Computed values

crystal	space group	case	method	remark	result
(110) K3Pt2O4 surface	Cmcm, No. 63	terminated by 2 K, with KO2 beneath	DFT (r2SCAN)	-	work function 2.5 eV
Sr2PdO3	Immm, No. 71	neutral vacancy on the palladium sublattice, Pd-rich chemical potentials	DFT (r2SCAN)	-	unrelaxed formation energy 3.15 eV
alpha-Al2O3	R-3c	F on O's site next to interstitial O	hybrid DFT (HSE06)	F_O–O_i(0) has rearranged away from the named sites	binding energy (positive if they attract) (between neutral defects) 5.22 eV
(001) LaBN2 surface	P-1, No. 2	LaN-terminated, with N beneath	DFT (r2SCAN)	-	outer atoms move out from slab middle (La) -0.11 Å; outer atoms move out from slab middle (N) -0.47 Å
HfSe3	P21/m	F on Se's site, site 2e at 0.74 0.25 0.45, in the growth that favours it most	r2SCAN+rVV10 with HSE06 band edges	-	formation energy with Fermi level in mid gap 1.33 eV
alpha-quartz SiO2	-	zinc substituting for silicon, growth conditions giving the lowest defect formation energy	r2SCAN with HSE06 band edges	further charges may be stable	formation energy with Fermi level in mid gap 2.76 eV
(110) L12 Cu3Al surface	Pm-3m, No. 221	terminated by a half layer of Cu, with CuAl beneath	DFT (r2SCAN)	-	outer atoms move out from slab middle (Cu) -0.23 Å
PdGeF6	R-3	(0001) surface, ending in half a plane of Pd over 3 F, from the bulk band edges	DFT (r2SCAN)	-	electron affinity 6.3 eV
orthorhombic perovskite CaTiO3	-	chlorine substituting for oxygen, multiplicity 4, Wyckoff letter c, fractional position 0.48, 0.25, 0.58	r2SCAN with HSE06 band edges	further charges may be stable; By its imaginary polar vibration the perfect crystal would distort at 0 K, and these numbers are for the undistorted form	transition level above valence band (+1/0) 3.92 eV; transition level below conduction band (+1/0) 0.00 eV
(100) Ca2Sb2S5 surface	P21/c, No. 14	S-terminated, with Ca beneath, from the bulk band edges	hybrid DFT (HSE06)	-	electron affinity 2.8 eV
Ca2V2O7	C2/m	Ni on V's site	r2SCAN with HSE06 band edges	-	zero phonon line (hole capture at charge -2) 2.60 eV; relaxation energy (hole capture at charge -2) 0.71 eV; mean phonon energy (hole capture at charge -2) 57 meV; classical barrier to nonradiative capture (hole capture at charge -2) 1.25 eV; emission peak if radiative (hole capture at charge -2) 1.89 eV; emission width at 300 K (hole capture at charge -2) 0.53 eV
(311) half-Heusler ScAuSn surface	-	terminated by a half layer of Au, with Sc beneath	DFT (r2SCAN)	-	work function 3.4 eV
beta-Zn2V2O7	-	vacancy on the oxygen sublattice, 2c position, (x, y, z) = (0, 0, 0.5), growth chemical potentials minimizing the defect's E_form	r2SCAN with HSE06 band edges	further charges may be stable; The perfect crystal gains by a distortion that a defect or a carrier set off in another calculation, so it is probably unstable at 0 K, and these numbers are for the undistorted form	formation energy with Fermi level at valence band top (charge +2) -4.56 eV; formation energy with Fermi level at valence band top (charge +1) -1.20 eV
cubic BN	-	carbon substituting for boron paired with oxygen substituting for nitrogen	hybrid DFT (HSE06)	C_B–O_N(-3) has rearranged away from the named sites; some electrons of C_B–O_N(-3) may be the host's own	binding energy (positive if they attract) (Fermi level at the conduction band's bottom) 2.16 eV
(010) Na3SbO4 surface	P2/c, No. 13	Na-terminated, with Na and 2 O beneath, from the bulk band edges	DFT (r2SCAN)	-	electron affinity 1.9 eV
Hg2GeSiAs4	I-4	(110) surface, ending in half a plane of As over HgGe	r2SCAN+rVV10	-	work function 4.9 eV